DFT results

Ca2PaIr2 (C2/c)
functional: DFT (r2SCAN)
nearest neighbours (Pa–Ir): 2.60 Å
nearest neighbours (Ca–Ir): 3.06 Å